[r²SCAN] Ba2AgGa2O6 (C2/m): mean distance between the gallium site and the 3 closest atoms = 1.843 angstrom